## α-cristobalite SiO2(101) terminated by 4.9 non-geminal single silanol groups per nm², reaction O-Co(iPr-amd)* + H2O → O-Co(OH)* + HiPr-amd (co-reactant's ligand exchange; following O-H* + Co(iPr-amd)2 → O-Co(iPr-amd)* + HiPr-amd; the grafted Co is bonded to one O and one OH of the surface; iPr-amd = N,N'-diisopropylacetamidinato), 1.63 nm² cell
transition-state theory on RPBE//r²SCAN+rVV10 results
remark: r2SCAN+rVV10 missed its lab check on barriers; a lower path may exist; the products lie above the transition state; the reference surface isn't in its lowest form; the reference surface relaxed to a lower form
log₁₀ of the first-order rate constant for reaction from the adsorbed state, in s⁻¹, at 100 °C: 11.8
log₁₀ of the first-order rate constant for reaction from the adsorbed state, in s⁻¹, at 200 °C: 12.0
log₁₀ of the first-order rate constant for reaction from the adsorbed state, in s⁻¹, at 300 °C: 12.1

## β-Si3N4(0001) surface with 6.0 NH2 and 6.0 NH groups per nm², etch step (*N)SiF3 + HF(g) + H2O(g) → *NH + H2O(g) + SiF4(g) (HF breaking the last Si-N back bond, with H2O as the proton's relay; once the site has reacted with 2 HF; the site also has a dative bond), 1.50 nm² cell
transition-state theory on ωB97M-V//r²SCAN+rVV10 with a CCSD(T) cluster correction results
remark: r2SCAN+rVV10 missed its lab check on barriers; the reference surface relaxed to a lower form
log10 of the first-order rate constant in s⁻¹ for reaction of the adsorbed reactant at 25 °C: -10.5
log10 of the first-order rate constant in s⁻¹ for reaction of the adsorbed reactant at 250 °C: -0.5
log10 of the first-order rate constant in s⁻¹ for reaction of the adsorbed reactant at 600 °C: 4.8